Computed values

Crystal & Space group & Theory & Result \\
\hline
BaIn$_{12}$Pd$_{6}$ & R$\bar{3}$m & DFT-r2SCAN & 5p orbital population per In atom (occupied states) 2.0; E$_{F}$-referenced center of mass of the occupied In 5p partial DOS -3.44 eV \\
C$_{3}$Sc$_{4}$Sn$_{3}$W$_{2}$ & C2/c & DFT-r2SCAN & 3d orbital population per Sc atom (occupied states) 1.9; E$_{F}$-referenced center of mass of the occupied Sc 3d partial DOS -2.74 eV; 5d orbital population per W atom (occupied states) 4.9; E$_{F}$-referenced center of mass of the occupied W 5d partial DOS -3.29 eV; 5s orbital population per Sn atom (occupied states) 1.5; E$_{F}$-referenced center of mass of the occupied Sn 5s partial DOS -7.75 eV \\
Ruddlesden-Popper F$_{7}$K$_{3}$Ni$_{2}$ & - & r²SCAN+U & 3p orbital population per K atom (occupied states) 6.0; K 3p-band center vs. VBM (occupied states) -10.53 eV; 3d orbital population per Ni atom (occupied states) 8.2; Ni 3d-band center vs. VBM (occupied states) -1.41 eV; 2p orbital population per F atom (occupied states) 5.8; F 2p-band center vs. VBM (occupied states) -2.35 eV \\
C$_{4}$H$_{6}$LiN$_{3}$O$_{6}$ & P$\bar{1}$ & r²SCAN+rVV10 & 1s orbital population per H atom (occupied states) 0.4; H 1s-band center vs. VBM (occupied states) -6.65 eV \\